First-principles data

Compound & Symmetry & System & Functional & Electron affinity χ [eV] \\
\hline
HfO2 & - & (100) surface slab, ca. 10 Å thick & r2SCAN+rVV10 & 3.40 \\
BaCeO3 & Pnma & (001) surface, 12.4 Å film & GGA-PBEsol & 3.03 \\
ZrGeTe4(1 1 0) & Cmc2_1 & film thickness 11.5 Å & HSE06@PBE & 4.07 \\
MgZn3O4 & P3m1 & (11-20) surface, 8.1 Å film & HSE03 & 3.75 \\